Simulation summary

Si2SeO3 (C2) | PET-MAD-S 1.6 (machine-learned potential) (remark: doubtful: the cell and its end members may not have kept one structure) | energy of mixing from SiO2 and SiSe2 in the I-42d structure 89.18 meV/atom